DFT results

TiVO4 (space group I-4m2) | r2SCAN | lattice constant a 3.753 Å | lattice parameter c 9.447 Å | ρ_calc 4.063 g/cm³ | average distance from each atom to its closest neighbor 1.917 Å
CsRbO2 (space group C2/c) | LDA | mean atomic volume 22 Å³ per atom
TaWFe4 (space group P-3m1) | EAM (force field) | mean atomic volume 13 Å³ per atom
Pt2NiSn (space group P4/mmm) | PET-OMat-S (machine-learned potential) | GH 66.64 GPa | VRH-averaged elastic modulus E 178.2 GPa | maximum phonon frequency at Γ (simulation cell) 207.0 cm^-1 | Poisson's ratio νH in the Hill approximation 0.337 | polycrystalline longitudinal sound velocity 4.233 km s⁻¹ | polycrystalline transverse sound velocity 2.098 km s⁻¹
Nb5MoCo4 (space group P4/mmm) | SevenNet-l3i5 (machine-learned potential) (remark: without LO-TO splitting) | highest phonon wavenumber at q = 0 (without LO–TO splitting) 230 cm^-1
In2Ga2GeO8 (space group C2/m), -2% biaxial strain in the (001) plane | r2SCAN | lattice constant a 12.70 Å | lattice parameter b 3.090 Å | lattice parameter c 9.842 Å | ρ_calc 5.955 g/cm³ | average distance from each atom to its closest neighbor 1.874 Å | shortest Ga–neighbor distance in the first coordination shell 1.834 Å
ZrSn2PtSe8 (space group P2/m) | HSE06+D3 | computed min. direct gap 0.966 eV
cubic MnAg₂Sn intermetallic (space group Fm3̄m) | OFR2 | mean atomic volume 18 Å³ per atom